CdNa2SiSe4 (I-42m); N12; directionally averaged hole effective mass (harmonic mean): 0.964 m0; Voigt–Reuss–Hill shear modulus: 12.87 GPa; VRH Young's modulus: 33.52 GPa; C11: 36.68 GPa; C12: 24.92 GPa
ZnCd3SeTe3 (R3m); DFT-PBEsol; directionally averaged hole effective mass (harmonic mean): 0.141 m0; Voigt–Reuss–Hill shear modulus: 15.99 GPa; VRH Young's modulus: 42.92 GPa; C11: 69.69 GPa; C12: 33.26 GPa